Simulation summary

the study of adsorption in HSE06+D4 (starting from r²SCAN's structures) gives the (101) surface of Cu6ZnAl3 [P21/m] an energy of adsorption of chlorine from D4-corrected HSE06 of -1.00 eV.
the study of adsorption in HSE06+D4 (starting from r²SCAN's structures) gives the (130) surface of Ti4ZnN2 [Cmcm] an energy of adsorption of chlorine from D4-corrected HSE06 of -2.82 eV.
the study of adsorption in HSE06+D4 (starting from r²SCAN's structures) gives the (11-22) face of Ti5Si3C [P63/mcm] an energy of adsorption of chlorine from D4-corrected HSE06 of -2.91 eV.
the study of adsorption in HSE06+D4 (starting from r²SCAN's structures) gives the (010) surface of Ni4GeB [C2/c] an energy of adsorption of chlorine from D4-corrected HSE06 of -1.33 eV.
the study of adsorption in HSE06+D4 (starting from r²SCAN's structures) predicts that the (10-1) face of Ti3Nb2Mo intermetallic [P21/m] has an energy of adsorption of chlorine from D4-corrected HSE06 of -2.96 eV.
the study of adsorption in HSE06+D4 (starting from r²SCAN's structures) gives the (10-10) face of Ti2IrGa3 intermetallic [P63/mmc] an energy of adsorption of chlorine from D4-corrected HSE06 of -2.321 eV.
the study of adsorption in HSE06+D4 (starting from r²SCAN's structures) gives the (10-17) face of titanium niobium carbide Ti2Nb2C3 [R-3m] an energy of adsorption of chlorine from D4-corrected HSE06 of -3.14 eV.
the study of adsorption in HSE06+D4 (starting from r²SCAN's structures) predicts that the (130) surface of Ti4GaN2 [Cmcm] has an energy of adsorption of chlorine from D4-corrected HSE06 of -2.83 eV.